Computed values

Crystal & Space group & Theory & Formation energy [eV/atom] & experimental value \\
\hline
Ca-Pd-Bi compound CaPdBi2 & P4/nmm & DFT-r2SCAN & -0.6 & - \\
zinc-blende cadmium telluride & F-43m & DFT-r2SCAN & -0.6 & formation enthalpy = -24.3 kcal/mol, or -0.5269 eV/atom (298 K) \\
Mn-Fe-Al compound Mn2FeAl3 & C2/m & DFT-r2SCAN & -0.3 & - \\
Ba-Ir-In compound BaIrIn4 & Pmma & rev-vdW-DF2 & -0.4 & - \\